compound; system; functional; remark; harmonic wavenumber [cm-1]
otherwise H-covered Si(001)-2×1; band of the wag of SiH2 bonded to Cl and Sn (one mode per cell) at the reacting site after the step SiH2Cl2(g) → SiH2Cl* + Cl* (at the two atoms of one dimer (bare Si and bare Sn)), 2.4 nm² cell; rev-vdW-DF2; the product may have lower forms; 752
a-SiO2 (4.1 OH/nm²); "band of the Si-O stretch of OH bonded to Si (mixed with the bend of OH bonded to Si; the higher in wavenumber of 2 such; one mode per cell) at the reacting site after the step O-H* + SiMe3Cl → O-SiMe3* + HCl, 1.5 nm² per periodic cell"; r2SCAN+rVV10; "such values missed their lab check in r2SCAN+rVV10; one small patch, and a learned potential made the glass; the product may have lower forms"; 993
β-Si3N4(0001) with 6.0 NH2 and 6.0 NH per nm²; "band of the rock of CH3 bonded to Si (mixed with the antisymmetric Si-C stretch of CH3 bonded to Si; skeletal bend at Si bonded to two C and two N; the 2nd highest in wavenumber of 4 such; one mode per cell) at the reacting site after the step N-H* + SiMe3(NMe2) → N-SiMe2(NMe2)* + CH4, 1.5 nm² cell"; DFT (PBEsol); "such values missed their lab check in r2SCAN+rVV10; the product may have lower forms"; 762
m-HfO2; H_i–C_O complex, charge +3, at a 3-fold site of O, C1 symmetry, local vibrational mode: the 3rd highest of 5, a bend or wag of H across its bond to C; RPBE at r2SCAN's lattice; -; 1142